formula  symmetry  method  remark  excess enthalpy over a mechanical mixture of R3m KNbO₃ and R3m KTaO₃ [meV/atom]
NbTaK₂O₆  No. 160  HSE06 hybrid DFT  doubtful: it includes the strain energy of another functional's geometry  3.489